Computed values

According to r2SCAN ΔSCF on r2SCAN+rVV10 geometries, a surface O atom (bonded to 3 La, and to Ta of the adsorbate; 0.2 Å below the adsorbate-free surface's top heavy atom) beside the adsorbed product of the step O-H* + O-Ta(NMe2)4* → (O)2Ta(NMe2)3* + HNMe2 (earlier: Ta(NMe2)5 binds at O-H and loses NMe2 as HNMe2) on hydroxylated h-La2O3(0001) with 10.0 OH nm⁻² (coverage 0.83 per nm²) (remark: its lab check passed, but had no case like this; one of several forms of this termination; the surface is metastable, as it has a lower form; the substrate's O line converged slowly; the product may have lower forms) has an O 1s core-level shift excluding final-state screening, relative to the same line of the substrate of 0.39 eV.